* NbScGe4 (I422, No. 97): PET-OMat-S (machine-learned potential) energy of formation -0.16 eV per atom